- MgHgZn3S3Te2 (space group #8): optPBE-vdW formation energy per atom -0.69 eV per atom
- VCrNi8 (space group #83): LDA formation energy per atom -0.12 eV per atom